elemental silicon (Si), gold substitutional, overall spin moment 1 μB when the defect charge is 0, 0 μB when it is -1 by DD-r²SCAN (remark: the spin is unsure; the carrier changes its orbital on the way; such barriers missed their lab check, and real ones can be far lower) → Marcus electron-capture barrier, q = 0 0.35 eV, activation barrier for capture of a hole at charge -1, Marcus model 0.51 eV
disilicon dinitride oxide (Si2N2O) (Cmc21), silicon vacancy, net spin moment: 1 μB for charge -1, 0 μB for charge -2, metastable defect configuration for charge -2 by DFT (r2SCAN) (remark: one charge is never the lowest (negative U); other motions may carry the capture; the carrier moves to other atoms on the way, and a lower barrier may exist; such barriers missed their lab check, and real ones can be far lower) → activation barrier for capture of a hole at charge -2, Marcus model 0.25 eV
β-gallium sesquioxide, oxygen divacancy (V_O–V_O), at O sites with 3 Ga neighbors (average 1.91 Å) and 3 Ga neighbors (average 1.87 Å), spin moment 1 μB in the +1 charge state and 0 μB in the 0 charge state, with the 0 charge state in a metastable structure by HISS (remark: one charge is never the lowest (negative U); one vibration describes it poorly; the host also self-traps holes; such barriers missed their lab check, and real ones can be far lower) → activation barrier for capture of a hole at charge 0, Marcus model 1.00 eV
InGaZnO4 (P2/m), Sn on Ga's site next to a vacancy of O, with its cations ordered, on the O site with 2 Ga + 2 Zn neighbours at a mean 1.99 Å, net spin 0 μB at charge +3 and 1 μB at charge +2, in a metastable form at charge +3 by DD-r²SCAN (remark: one charge is never the lowest (negative U); the pair isn't bound at some charges; such barriers missed their lab check, and real ones can be far lower) → Marcus electron-capture barrier, q = +3 0.23 eV, hole capture barrier E_b (classical, CCD, initial charge state q = +2) 0.00 eV, activation barrier for capture of a hole at charge +2, Marcus model 0.00 eV
m-hafnium(IV) oxide, cobalt interstitial, net spin moment: 2 μB for charge +1, 1 μB for charge 0, metastable defect configuration for charge +1 by hybrid DFT (HSE06) (remark: the host also self-traps holes; such barriers missed their lab check, and real ones can be far lower) → activation barrier for capture of a hole at charge 0, Marcus model 1.86 eV
wurtzite GaN (P63mc), As on Ga's site, net spin 1 μB at charge +1 and 0 μB at charge 0 by HISS (remark: one charge is never the lowest (negative U); such barriers missed their lab check, and real ones can be far lower) → Marcus electron-capture barrier, q = +1 0.00 eV, activation barrier for capture of a hole at charge 0, Marcus model 0.44 eV
carbon (C) (Fd-3m), ruthenium substitutional, overall spin moment 0 μB when the defect charge is 0, 1 μB when it is -1 by HISS (remark: such barriers missed their lab check, and real ones can be far lower) → Marcus electron-capture barrier, q = 0 0.07 eV
quartz (silicon(IV) oxide) (P3221), carbon on the silicon site, overall spin moment 1 μB when the defect charge is +1, 0 μB when it is 0 by HISS (remark: other motions may carry the capture; one vibration describes it poorly; the carrier changes its orbital on the way; from an extrapolated curve; such barriers missed their lab check, and real ones can be far lower) → Marcus electron-capture barrier, q = +1 1.81 eV
germanium (Ge), hydrogen interstitial, overall spin moment 0 μB when the defect charge is +1, 1 μB when it is 0 by DD-r²SCAN (remark: one charge is never the lowest (negative U); depends on the cell's size; such barriers missed their lab check, and real ones can be far lower) → Marcus electron-capture barrier, q = +1 0.17 eV
beta-trisilicon tetranitride, iridium interstitial, overall spin moment 2 μB when the defect charge is +1, 1 μB when it is 0 by DD-r²SCAN (remark: such barriers missed their lab check, and real ones can be far lower) → activation barrier for capture of a hole at charge 0, Marcus model 1.05 eV
4H-SiC (P63mc), Au on Si's site, on the hexagonal site of Si, net spin 2 μB at charge +1 and 3 μB at charge 0 by DD-r²SCAN (remark: such barriers missed their lab check, and real ones can be far lower) → activation barrier for capture of a hole at charge 0, Marcus model 0.14 eV
gallium monoarsenide (GaAs), iridium interstitial, net spin moment: 2 μB for charge +1, 1 μB for charge 0, metastable defect configuration for charge +1 by DD-r²SCAN (remark: the spin is unsure; other motions may carry the capture; such barriers missed their lab check, and real ones can be far lower) → Marcus electron-capture barrier, q = +1 0.47 eV
hafnium zirconate (HfZrO4) (Pc), platinum on the hafnium site, overall spin moment 1 μB when the defect charge is +1, 0 μB when it is 0 by hybrid DFT (HSE06) (remark: the host also self-traps holes; such barriers missed their lab check, and real ones can be far lower) → activation barrier for capture of a hole at charge 0, Marcus model 0.00 eV
zinc-blende GeSi, chromium on the silicon site, ordered alloy, total magnetic moment 2 μB for q = 0 and 3 μB for q = -1 by DD-r²SCAN (remark: may be a broken-symmetry spin state; such barriers missed their lab check, and real ones can be far lower) → Marcus electron-capture barrier, q = 0 0.18 eV, activation barrier for capture of a hole at charge -1, Marcus model 0.62 eV
corundum (aluminum(III) oxide), cadmium on the aluminum site, overall spin moment 1 μB when the defect charge is 0, 0 μB when it is -1 by hybrid DFT (HSE06) (remark: the carrier changes its orbital on the way; such barriers missed their lab check, and real ones can be far lower) → activation barrier for capture of a hole at charge -1, Marcus model 0.05 eV
aluminium nitride (AlN), zinc on the aluminum site, overall spin moment 1 μB when the defect charge is 0, 0 μB when it is -1 by hybrid DFT (HSE06) (remark: such barriers missed their lab check, and real ones can be far lower) → activation barrier for capture of a hole at charge -1, Marcus model 0.02 eV